Computed values

orthorhombic Ba2ZnBi2 (010)/rhombohedral BaTiF6 (10-10) interface by r2SCAN+rVV10 with HSE06 band edges -> valence offset (film less substrate) 6.57 eV, conduction offset (film less substrate) -0.04 eV
cubic MgO (100)/6H SiC (10-10) interface by DFT-HSE06 (remark: this method missed its lab check) -> valence offset (film less substrate) -1.18 eV, conduction offset (film less substrate) 2.60 eV
hexagonal CaP (10-10) with a tetragonal NbP (101) overlayer by r2SCAN+rVV10 with HSE06 band edges (remark: this method failed a lab check: a barrier's change between two metals on one substrate) -> electron barrier 0.12 eV, hole barrier 0.91 eV
CdS (10-10) covered by TaPd3 by r2SCAN with HSE06 band edges (remark: this method failed its lab check) -> electron barrier 0.22 eV, hole barrier 1.95 eV